- an O vacancy with added N near the interface of amorphous HfO2 on amorphous InGaZn4O7, 6.7 Å into the amorphous InGaZn4O7 from interface 1: HSE06 (remark: one site in one model; this method missed its lab check) isotropic hyperfine coupling constant A$_{iso}$ of the 14N nucleus with the most spin density, charge state 0 28.2 MHz
- cubic TiN (space group Fm-3m), freestanding (100) thin film (t = 0.21 nm), thickness of 1 atomic plane: RPBE on rescaled r²SCAN geometries (remark: not checked against measurements) formation energy per atom relative to the parent bulk crystal at 0 K 0.905 eV/atom, effective surface energy γ$_{eff}$ at 0 K (excess energy per nominal area) 1.59 J m⁻²
- GaN, Sb incorporated on the Ga sublattice, isotropic average, with 1e20 neutral defects per cm³: HSE06 (partly with r²SCAN force constants) + T-matrix and Boltzmann transport (remark: the same calculation in r2SCAN missed its lab check) lattice thermal conductivity κ$_{L}$ at room temperature for a boundary mean free path of 20 nm 15.8 W/m·K, lattice thermal conductivity κ$_{L}$ at room temperature for a boundary mean free path of 100 nm 31.8 W/m·K, lattice thermal conductivity κ$_{L}$ at room temperature for a boundary mean free path of 1000 nm 51.8 W/m·K
- CH$_{4}$ adsorption complex on clean Rh(111), coverage 1.01 × 10¹⁴ cm⁻², molecular state: r²SCAN+rVV10 Bader net charge on the adsorbed molecule or its fragments -0.01 e, ΔΦ$_{ads}$ -0.23 eV